DFT results

Q: What does N12-SX give for tin cadmium sulfide (SnCdS2) [P3m1, trigonal]?
A: The calculated E_g^dir is 1.789 eV.

Q: What does r2SCAN meta-GGA give for Al3P2Sb [I-4m2] (-1% uniaxial strain along [001])?
A: The calculated E_g^dir is 1.503 eV.

Q: What does WC give for RbC2N2Br [C2/m] (on the lattice of KC2N2Br)?
A: The calculated E_g^dir is 5.491 eV.

Q: What does HSE06 hybrid DFT give for Cu2SiS2Se [Imm2, orthorhombic] (keeping the Cu2GeS2Se lattice)?
A: The calculated E_g^dir is 1.231 eV.

Task: estimate the HSE06 hybrid DFT result for ordered PbSnS1.5Se0.5 [R-3m, rhombohedral].
Answer: calculated E_g^dir 0.245 eV

Task: estimate the HSE06 hybrid DFT result for Ge5Si [I-4m2, tetragonal] ((001)-plane biaxial strain: +1.6%, cell clamped out of plane).
Answer: calculated E_g^dir 0.947 eV, E(ε) − E(0) 4.562 meV per atom and average of the two in-plane principal stresses (tension taken as positive) 2.412 GPa

Task: estimate the r²SCAN0 result for cuprite Cu2O.
Answer: calculated E_g^dir 2.982 eV
Experiment gives it a band gap of 2.02 eV.

Q: What does HSE06 hybrid DFT give for beryllium zinc selenide (Be3Zn2Se5) [R3m, rhombohedral] (keeping the Be3Zn2S5 lattice)?
A: The calculated E_g^dir is 3.983 eV.

Task: estimate the DD-r²SCANH result for K2ZnGeO4 [I-4, tetragonal].
Answer: calculated E_g^dir 6.609 eV

Q: What does vdW-DF3-opt2 give for KSr2O6I [R-3, rhombohedral] (under biaxial strain of -0.75% in the (11-20) plane)?
A: The calculated E_g^dir is 3.180 eV.

Task: estimate the HISS result for Ba2H3Br [P-3m1].
Answer: calculated E_g^dir 3.783 eV

Task: estimate the HSE06 hybrid DFT result for Cs2TeCl4I2 [I4/mmm, tetragonal] (at p = 3 GPa).
Answer: calculated E_g^dir 2.294 eV

Q: What does rev-vdW-DF2 give for ordered Si0.75Ge0.25O2 [R-3, rhombohedral]?
A: The calculated E_g^dir is 2.710 eV.

Q: What does DFT-LDA give for Cs2HSeI [P21/m]?
A: The calculated E_g^dir is 2.737 eV.

Q: What does SCAN give for potassium rhodium selenide (KRhSe2) [R3m, rhombohedral] (under biaxial strain of +1.5% in the (0001) plane)?
A: The calculated E_g^dir is 1.288 eV.

Q: What does TASK give for silver gold chloride (AgAuCl4) [C2/c, monoclinic] ((001)-plane biaxial strain: +2%, cell clamped out of plane)?
A: The calculated E_g^dir is 0.918 eV.

Q: What does sX-LDA give for ordered Ge0.3Si0.7 [Imm2, orthorhombic] (+1% uniaxial deformation along [010])?
A: The calculated E_g^dir is 0.600 eV.

Q: What does HSE06 hybrid DFT give for calcium lead bromide (CaPb2Br6) [R-3m, rhombohedral]?
A: The calculated E_g^dir is 3.522 eV.

Q: What does HSEsol give for Li2GaScO4 [I-4]?
A: The calculated E_g^dir is 6.179 eV, the G_H is 35.59 GPa, the E_VRH is 94.08 GPa, the elastic tensor component C11 is 100.2 GPa, the elastic tensor component C12 is 73.19 GPa and the elastic tensor component C13 is 80.14 GPa.

Q: What does BLYP give for ordered SnS0.4Se0.4Te0.2 [R3m, rhombohedral] ((10-10)-plane biaxial strain: +2.4%, cell clamped out of plane) (remark: doubtful: the cells may differ in a second way, such as a distortion that only some of them made, so their differences needn't come from the stated change)?
A: The calculated E_g^dir is 0.407 eV.

Q: What does mTASK give for Zn3TeS2 [I212121] (+1% biaxial strain in the (001) plane)?
A: The calculated E_g^dir is 2.479 eV.

Q: What does r2SCAN meta-GGA give for sodium barium tin chloride (Na2BaSnCl6) [R3, rhombohedral]?
A: The calculated E_g^dir is 4.104 eV.

Task: estimate the DD-RSH-CAM result for cesium indium bromide (CsIn3Br4) [Cmmm, orthorhombic] (keeping the TlIn3Br4 lattice).
Answer: calculated E_g^dir 2.527 eV

Task: estimate the B3PW91 result for B8 BaO (under biaxial strain of +2% in the (10-10) plane).
Answer: calculated E_g^dir 4.231 eV
In the lab, unstrained BaO (NaCl type, Fm-3m) shows a smallest direct gap of 3.98 eV (single crystal, 2 K, direct gap at X point).